1. triclinic CaB₄O₆F₂ [P1̄], free holes: r²SCAN + spin-orbit coupling (remark: The holes are so heavy that they may hop rather than move in bands, which the calculation assumes) Seebeck coefficient S at T = 300 K and doping concentration 1e+18 cm⁻³ 806 μV/K, Seebeck coefficient S at T = 300 K and doping concentration 1e+19 cm⁻³ 608 μV/K, Seebeck coefficient S at T = 300 K and doping concentration 1e+20 cm⁻³ 409 μV/K, Seebeck coefficient S at T = 300 K and doping concentration 1e+21 cm⁻³ 208 μV/K
2. monoclinic BaIn₂(P₂O₇)₂ [C2/c]: DFT-r2SCAN rms displacement of Ba along the a axis at 298 K 0.085 Å, rms vibrational amplitude of Ba in the b direction at 298 K 0.118 Å, u_rms,∥c(Ba, 298 K) 0.199 Å, rms displacement of In along the a axis at 298 K 0.072 Å, rms vibrational amplitude of In in the b direction at 298 K 0.074 Å, u_rms,∥c(In, 298 K) 0.076 Å
3. monoclinic Ba₂VO₃(PO₄) [Cm]: DFT-r2SCAN wavenumber ν̃ of the most intense IR line 831 1/cm, intensity of the strongest infrared line 1637 km/mol, total intensity of the IR-active modes 8850 km/mol, maximum polar-mode LO frequency ω_LO 1122 1/cm
4. CdI2-type TiTe₂, absolute temperature 300 K: r²SCAN+rVV10 κ-weighted median phonon group velocity for transport along the most conductive direction 1.7 km/s, κ-weighted median phonon lifetime for transport along the most conductive direction 18 ps
5. tetragonal Rh₂UO₆ (rhodium uranium oxide) [P4₂/mnm], absolute temperature 300 K: DFT-r2SCAN κ_L along a in a single 100 nm grain 12 W m-1 K-1, κ_L along b in a single 100 nm grain 12 W m-1 K-1, intragrain lattice thermal conductivity along c for a grain size of 100 nm 12 W m-1 K-1
6. monoclinic Bi₂Sn₄Se₇ (bismuth tin selenide) [C2/m]: HSE06 + spin-orbit coupling undoped thermopower at 300 K with ∇T along the direction of best electrical conduction -81 μV/K, undoped thermopower at 600 K with ∇T along the direction of best electrical conduction -59 μV/K, undoped thermopower at 900 K with ∇T along the direction of best electrical conduction -43 μV/K, intrinsic thermopower along the second most conductive direction at 300 K -61 μV/K, intrinsic thermopower along the second most conductive direction at 600 K -84 μV/K, intrinsic thermopower along the second most conductive direction at 900 K -91 μV/K
7. orthorhombic SrMg₂Pt intermetallic [Cmcm]: DFT-r2SCAN resistivity temperature coefficient α at 300 K 0.36 % per K, electrical resistivity at 77 K 3.5 uOhm cm, resistivity of a 8 nm nanowire along the most favorable of the three axes at 300 K 24 uOhm cm, current-weighted MFP at 300 K 11 nm, τ_Drude (300 K) 14 fs, carrier thermal conductivity at 300 K according to the Wiedemann–Franz law 38 W m-1 K-1
8. triclinic MnV₂TeO₇ [P1̄]: r²SCAN+U F_vib(50 K) 70 meV atom⁻¹, F_vib(100 K) 68 meV atom⁻¹, F_vib(200 K) 60 meV atom⁻¹, F_vib(298 K) 44 meV atom⁻¹, F_vib(600 K) -41 meV atom⁻¹, F_vib(1000 K) -207 meV atom⁻¹
9. rhombohedral Al₃CrS₆ (aluminum chromium sulfide) [R3], absolute temperature 600 K: DFT-r2SCAN κ_L along a in a single 100 nm grain 3.2 W m-1 K-1, κ_L along b in a single 100 nm grain 3.2 W m-1 K-1, intragrain lattice thermal conductivity along c for a grain size of 100 nm 2.1 W m-1 K-1
10. triclinic Ca₄ZrTi₃Si₄O₂₀ [P1̄]: DFT-r2SCAN valence-band Fröhlich constant 6.49, mean LO phonon frequency ω_LO 78 meV
11. tetragonal Sr₂AlWO₆ (strontium aluminum tungsten oxide) [I4/mmm]: r²SCAN+U net magnetic moment μ 0.00 μB per atom
12. Sc6TeO12 [R-3], holes: r²SCAN + spin-orbit coupling Seebeck coefficient S at T = 600 K and doping concentration 1e+18 cm⁻³ 840 μV/K, Seebeck coefficient S at T = 600 K and doping concentration 1e+19 cm⁻³ 641 μV/K, Seebeck coefficient S at T = 600 K and doping concentration 1e+20 cm⁻³ 443 μV/K, Seebeck coefficient S at T = 600 K and doping concentration 1e+21 cm⁻³ 246 μV/K
13. Ba3ZnNb2O9 [P-3m1], at 300 K: DFT-r2SCAN lattice component of thermal conductivity (κ_l) 3.8 W m-1 K-1, κ_L (isotopically pure) 3.8 W m-1 K-1, κ_lat (grain size 100 nm) 3.1 W m-1 K-1, thermal diffusivity α (lattice only) 1.5 mm²/s, constant-volume volumetric heat capacity ρc_v 2.48 MJ/(m³ K), mode-heat-capacity-weighted average anharmonic linewidth as a percentage of frequency 2.5
14. AgInHfS4 [Imma]: r²SCAN + spin-orbit coupling (remark: The undoped crystal's own electrons and holes change the coefficient by 10 μV/K or more up to 10¹⁸ per cm³ at 900 K, and the second set's often at heavier doping and lower temperature too. Those values hang on the gap, and on giving electrons and holes the same relaxation time. r2SCAN usually makes a gap too narrow. HSE06 gives these bands a gap of 1.55 eV) intrinsic electrical conductivity divided by the relaxation time at 600 K 0.00032 ×10¹⁸ per Ω m s, intrinsic electrical conductivity divided by the relaxation time at 900 K 0.016 ×10¹⁸ per Ω m s
15. orthorhombic Dy₃GaO₆ (dysprosium gallium oxide) [Cmc2₁], absolute temperature 600 K: DFT-r2SCAN ω at 50% κ_ph accumulation 53 1/cm, ω at 90% κ_ph accumulation 150 1/cm
16. triclinic Y₂SiO₄(CO₃) [P1̄]: DFT-r2SCAN 1D u_rms(Y) at 0 K 0.035 Å, 1D u_rms(Si) at 0 K 0.039 Å, 1D u_rms(C) at 0 K 0.049 Å, 1D u_rms(O) at 0 K 0.056 Å
17. rock salt CdTe: PBEsol + spin-orbit coupling high-energy cut-off of the phonon spectrum 16 meV
18. triclinic La₅Mo₂O₁₂ (lanthanum molybdenum oxide) [P1]: r²SCAN+U rms displacement of La along the a axis at 298 K 0.072 Å, rms vibrational amplitude of La in the b direction at 298 K 0.069 Å, u_rms,∥c(La, 298 K) 0.071 Å, rms displacement of Mo along the a axis at 298 K 0.072 Å, rms vibrational amplitude of Mo in the b direction at 298 K 0.063 Å, u_rms,∥c(Mo, 298 K) 0.068 Å
19. cubic BaTe (barium telluride) [Pm3̄m], electron transport: HSE06 + spin-orbit coupling max. power factor/τ (Seebeck magnitude ≥ 100 μV/K, T = 300 K) 6.8 ×10¹⁰ W/(m K² s), max. power factor/τ (Seebeck magnitude ≥ 100 μV/K, T = 600 K) 24 ×10¹⁰ W/(m K² s), max. power factor/τ (Seebeck magnitude ≥ 100 μV/K, T = 900 K) 56 ×10¹⁰ W/(m K² s)
20. monoclinic Lu₂Ti₂O₇ (lutetium titanium oxide) [C2/m], free holes: r²SCAN + spin-orbit coupling Seebeck coefficient S at T = 300 K and doping concentration 1e+18 cm⁻³ 622 μV/K, Seebeck coefficient S at T = 300 K and doping concentration 1e+19 cm⁻³ 425 μV/K, Seebeck coefficient S at T = 300 K and doping concentration 1e+20 cm⁻³ 240 μV/K, Seebeck coefficient S at T = 300 K and doping concentration 1e+21 cm⁻³ 108 μV/K
21. orthorhombic NiInGaO₄ (nickel indium gallium oxide) [Imma]: r²SCAN+U and HSE06 maximum polar-mode LO frequency ω_LO 691 1/cm
22. Zr2TlC [P63/mmc]: r²SCAN + spin-orbit coupling (remark: The undoped crystal's own electrons and holes change the coefficient by 10 μV/K or more up to 10²¹ per cm³ at 300 K, up to 10²¹ at 600 K and up to 10²¹ at 900 K, and the second set's often at heavier doping and lower temperature too. Those values hang on the overlap, and on giving electrons and holes the same relaxation time. r2SCAN can close a real gap. HSE06 gives these bands no gap) undoped a-axis Seebeck coefficient at 300 K 10 μV/K, undoped a-axis Seebeck coefficient at 600 K 17 μV/K, undoped a-axis Seebeck coefficient at 900 K 22 μV/K, undoped thermopower at 300 K with ∇T along c 13 μV/K, undoped thermopower at 600 K with ∇T along c -2 μV/K, undoped thermopower at 900 K with ∇T along c -18 μV/K
23. hexagonal SrZn₅ intermetallic [P6/mmm]: DFT-r2SCAN linear strain along a (%) per 1% increase in volume 0.38, Δc/c_0 in percent at a ΔV/V_0 of 1% 0.24
24. M'-YTaO₄ [P2/c]: DFT-HSE06 electronic dielectric constant 4.08, index of refraction (n) 2.02, birefringence δ 0.084, sub-gap reflectivity R 0.114, electronic polarisability 8.90 Å³ per formula unit